We ran r2SCAN on r2SCAN+rVV10 geometries on intact adsorbed AsH3 on bare monoclinic HfO2(001) (coverage 0.95 per nm²) (remark: the surface is metastable, as it has a lower form) and found that its shift of the vacuum level by the adsorbate (relative to the adsorbate-free surface) is -0.62 eV.

When W substituting for Al at the Σ5 (210)[001] symmetric tilt grain boundary in CsCl-type RuAl (0.84 solute atoms per nm²) is calculated with RPBE (remark: not checked against measurements; the solute's site lies off the boundary plane), the segregation energy from the same sort of site in bulk RuAl (negative if bound) (most stable site) is 0.12 eV.

We ran r2SCAN+rVV10 on a freestanding corundum-type Al2O3 (α phase, R-3c) nanosheet with (11-20) faces and a thickness of 6 cation layers (indexed on a 4.8 × 4.8 × 13.0 Å cell, with 1 × (O replaced by 2 Cl) on each face per 36 Å² cell) (remark: not checked against measurements) and found that its surface energy (mean of both faces, relative to the crystal and free HCl and H2O at 0 K) is 1.79 J/m2, its energy relative to the bulk α (corundum, R-3c) phase and free HCl and H2O at 0 K is 330.6 meV per cation, its energy change from the bare film (per O replaced by 2 Cl, taking up HCl and giving off H2O, negative if favorable) is -1.653 eV, its magnitude of the difference between its faces' vacuum levels is 0.00 eV and its change in ionisation energy from the bare film (from the bulk band edge, mean of both faces) is -0.49 eV.

We ran r2SCAN+rVV10 + harmonic transition-state theory on rescaled rev-vdW-DF2 geometries and vibrations on inward diffusion of O at the stepped Ru(10-15) surface (the most weakly bound atom of an adsorbed layer of 14.8 O atoms/nm² (15 per cell), with the others left on the surface, from its most stable site on the surface to that up to 2.15 Å deep) (remark: not checked against measurements; the highest saddle may be that of a move along the surface) and found that its log10 of the rate constant in s⁻¹ (200 °C) is -12.3, its log10 of the rate constant in s⁻¹ (300 °C) is -7.9 and its log10 of the rate constant in s⁻¹ (400 °C) is -4.8.